| Compound | Case | Theory | Remark | Isotropic part of the ⁸⁹Y hyperfine tensor [MHz] | Axial component b of the ⁸⁹Y hyperfine tensor (where A∥ = a + 2b) [MHz] |
|---|---|---|---|---|---|
| monoclinic ZrO2 | yttrium incorporated on the zirconium sublattice next to carbon incorporated on the oxygen sublattice, charge 0, spin 1/2, on the O site with 3 Zr at a mean 2.09 Å, about C1 symmetry, nucleus: Y with 6 O at 2.17 to 2.36 Å and 1 C at 2.87 Å, part of the defect, 2.87 Å from the atom with the most spin | r²SCAN on HSE06 geometries | the isotropic part lacks core polarization | 2.47 | -0.25 |